A Zr atom (bonded to 7 O at 2.08 to 2.34 Å; 2.6 Å from the defect's centre; 2.9 Å into the monoclinic ZrO2(010) from the electrode's outer plane) at interstitial H (2.0 Å into the monoclinic ZrO2(010) from the electrode's outer plane) in a stack of m-phase ZrO₂(010) film between TiN(001) contacts with 5.5 added oxygen atoms per square nanometer was studied in LAK ΔSCF on r2SCAN geometries (remark: atoms' shifts narrowly missed their lab check; one small model of the interface; a final state screened by an electron from the metal, up to 1 eV under the poorly screened one; the oxide's binding energies are probably too high), where its Zr 3d binding energy relative to gas-phase ZrF₄ (solid referenced to the Fermi level, gas to the vacuum level) equals -8.99 eV.